Computed values

amorphous SiO2 with 4.1×10¹⁴ OH/cm², MoO2Cl2 adsorbed on a full inhibitor layer of methanesulfonic acid (bound by MeSO3H + OH* → CH3SO3* + H2O; 3.4 per nm²), 1.45 nm² supercell by r2SCAN+rVV10 (remark: one patch of a glass that a learned potential made; the slab has a lower form) -> minimum interatomic distance between Mo of the adsorbed molecule and O of the inhibitor layer 2.86 Å, precursor Mo height above the top non-hydrogen atom of the undisturbed layer -0.2 Å, net QTAIM (Bader) charge of the adsorbed species 0.00 e